First-principles data

Q: What does r2SCAN+rVV10//rev-vdW-DF2 give for CoCp(CO)2 adsorbed on Co/Si-terminated CoSi(100) (remark: the same calculation in rev-vdW-DF2 missed its lab check; the slab's lower magnetic state isn't used)?
A: The adsorption energy (negative values indicate binding) is -2.50 eV and the energy of formation from Co(s), CH4(g), H2O(g) and H2(g) is 8.72 eV.

Q: What does RPBE//r2SCAN+rVV10 give for the etch step *NH + HCl(g) → Cl (on 1 Zr) + *NH-H (HCl splitting its H-Cl bond; once the site has reacted with 1 HCl) on ZrN (100) surface, no adsorbates (A = 1.36 nm² per surface cell) (remark: not checked against measurements)?
A: The reaction energy relative to the separated reactants is -1.81 eV.